Simulation summary

Cu2ZnGeTe4(001)/Sb2Se3(100) by r2SCAN+rVV10 => work of separation W_sep 0.26 J m-2, minimum distance across the interface d_min 2.42 Å